Computed values

crystal	symmetry	functional	lowest optical phonon at Γ (negative if imaginary) by a learned potential [cm⁻¹]	highest phonon at Γ without the LO shift by a learned potential [cm⁻¹]	lowest phonon among the waves that double the cell (negative if imaginary) by a learned potential [cm⁻¹]	most imaginary phonon (negative, or 0 if there is none) by a learned potential [cm⁻¹]	top of the phonon spectrum by a learned potential [cm⁻¹]	mean phonon frequency by a learned potential [cm⁻¹]
LiAuBi	F-43m	PET-MAD, harmonic (on a structure that the potential relaxed and DFT didn't)	109	243	34	0	276	139